{"compound": "PbCa₂CuSi₂O₈", "space_group": "P3̄m1", "system": "with the lattice vectors of BaCa₂CuSi₂O₈", "method": "PBEsol+DMFT", "largest local d moment surviving at long times in the paramagnet [μ_B]": 0.925, "maximum short-time (τ = 0) d-shell moment [μ_B]": 0.964}
{"compound": "Ni₂Cu₃", "space_group": "Immm", "system": "under biaxial strain of +2% in the (100) plane", "method": "MACE-MPA-0 (machine-learned potential)", "energy relative to the unstrained structure [meV per atom]": 8.023, "mean in-plane stress σ∥ (positive = tensile) [GPa]": 5.449}
{"compound": "AlB₂N₃", "space_group": "Cm", "system": "pressurized to 3 GPa", "method": "GLLB-SC", "remark": "doubtful", "harmonic average of the effective mass of holes over crystal directions [mₑ]": 1.185}
{"compound": "Co₂Te", "space_group": "Cmcm", "method": "rev-vdW-DF2", "E_form [eV per atom]": -0.03}